Calculated properties

α-alumina (space group R3̄c), vacant Al site, N↑ − N↓ equivalent to 3 μB at q = 0 and 2 μB at q = -1
functional: HSE
remark: the spin is unsure; such energies were too low in their lab check
vertical photoluminescence energy for electron capture at charge 0: 5.54 eV
E_abs for electron photoemission to the conduction band from q = -1 (vertical): 7.71 eV
Eem^vert (h⁺ capture, initial q = -1): 0.40 eV
E_abs for hole photoemission to the valence band from q = 0 (vertical): 2.57 eV

α-quartz silica, B substitutional on Si, N↑ − N↓ equivalent to 1 μB at q = 0 and 0 μB at q = -1
functional: HSE
remark: such energies were too low in their lab check
vertical photoluminescence energy for electron capture at charge 0: 3.32 eV
E_abs for electron photoemission to the conduction band from q = -1 (vertical): 6.97 eV
Eem^vert (h⁺ capture, initial q = -1): 0.85 eV
E_abs for hole photoemission to the valence band from q = 0 (vertical): 4.50 eV

c-silicon, substitutional Sb adjacent to a Cl interstitial, M_tot = 1 μ_B at q = +1, M_tot = 0 μ_B at q = 0, metastable state at q = +1
functional: HSE
remark: it has rearranged away from the named sites; one charge is never the lowest (negative U); the pair isn't bound at some charges; such energies were too low in their lab check
vertical photoluminescence energy for electron capture at charge +1: 0.54 eV
E_abs for electron photoemission to the conduction band from q = 0 (vertical): 0.85 eV
Eem^vert (h⁺ capture, initial q = 0): 0.29 eV
E_abs for hole photoemission to the valence band from q = +1 (vertical): 0.60 eV

wurtzite gallium nitride (space group P6₃mc), vacant Ga site adjacent to a H interstitial, N↑ − N↓ equivalent to 1 μB at q = +1 and 2 μB at q = 0
functional: HISS
remark: the spin is unsure; may be a broken-symmetry spin state; such values missed their lab check
vertical photoluminescence energy for electron capture at charge +1: 2.16 eV
E_abs for electron photoemission to the conduction band from q = 0 (vertical): 3.63 eV
Eem^vert (h⁺ capture, initial q = 0): 0.42 eV
E_abs for hole photoemission to the valence band from q = +1 (vertical): 1.90 eV

monoclinic hafnium oxide (space group P2₁/c), In substitutional on Hf adjacent to a vacant O site, oxygen site having 3 hafnium neighbours, mean distance 2.08 Å, excess of spin-up over spin-down worth 0 μB at charge -1 and 1 μB at charge -2
functional: r²SCAN
remark: one charge would lose its carrier to a band; the host also self-traps holes; such energies were too low in their lab check
Eem^vert (h⁺ capture, initial q = -2): 3.80 eV

beta-silicon nitride (space group P6₃/m), C substitutional on Si adjacent to a H interstitial, M_tot = 1 μ_B at q = 0, M_tot = 0 μ_B at q = -1, metastable state at q = -1
functional: r²SCAN
remark: one charge is never the lowest (negative U); it has rearranged away from the named sites; such energies were too low in their lab check
vertical photoluminescence energy for electron capture at charge 0: 0.49 eV
E_abs for electron photoemission to the conduction band from q = -1 (vertical): 3.79 eV
Eem^vert (h⁺ capture, initial q = -1): 1.19 eV
E_abs for hole photoemission to the valence band from q = 0 (vertical): 4.50 eV

4H-silicon carbide, Fe interstitial, M_tot = 0 μ_B at q = +2, M_tot = 1 μ_B at q = +1, metastable state at q = +1
functional: DD-r2SCAN
remark: a lower electronic state was found; such values missed their lab check
vertical photoluminescence energy for electron capture at charge +2: 1.78 eV
E_abs for electron photoemission to the conduction band from q = +1 (vertical): 2.63 eV
Eem^vert (h⁺ capture, initial q = +1): 0.88 eV
E_abs for hole photoemission to the valence band from q = +2 (vertical): 1.72 eV

monoclinic zirconia (space group P2₁/c), Li substitutional on Zr, N↑ − N↓ equivalent to 1 μB at q = -2 and 0 μB at q = -3
functional: DD-r2SCAN
remark: one charge is never the lowest (negative U); such values missed their lab check
vertical photoluminescence energy for electron capture at charge -2: 2.67 eV